Calculated properties

Formula, Symmetry, System, Theory, Surface energy [J/m2]
Th2Ge, I4/mcm, (110) surface, r²SCAN, 1.4
Ga₂Te₅(310) surface, "I4/m, no. 87", -, r²SCAN, 0.2
FeCo₆Ga₃(102̄) surface, "P2₁/m, no. 11", -, r²SCAN, 1.9
Nb₆OsPt(201) surface, "Pm3̄, no. 200", -, r²SCAN, 2.8
Hg3BeSe4, I-42m, (001) surface, r2SCAN+rVV10, 0.3
Dy₄Cu₃Ga(211) surface, "Im3̄m, no. 229", -, r²SCAN, 1.3
Cs12Hg11ZnSb12Se36, Cm, (010) surface, r²SCAN, 0.2
YbAgS₂(211) surface, "I4₁/amd, no. 141", -, r2SCAN+rVV10, 0.9
Hf₃Sn(001) surface, "I4/mmm, no. 139", -, r²SCAN, 1.7
CaBi₄O₉(510) surface, "Cmc2₁, no. 36", -, r²SCAN, 0.9
C14 Mo₂Co₃Si(112̄3) surface, -, no spin, PBEsol, 3.2
MgAl₂SiN₄(010) surface, "Pmn2₁, no. 31", -, r2SCAN+rVV10, 2.3